Rb3AgBr2 [I4/mmm] was studied in GGA-PBEsol, where its elastic constant C13 equals 3.35 GPa, its elastic constant C33 equals 27.55 GPa, its elastic constant C44 equals 3.15 GPa, its Voigt-Reuss-Hill Poisson ratio ν_VRH equals 0.292, its polycrystalline longitudinal elastic wave velocity vl equals 2.328 km/s and its aggregate shear-wave velocity VS equals 1.262 km/s.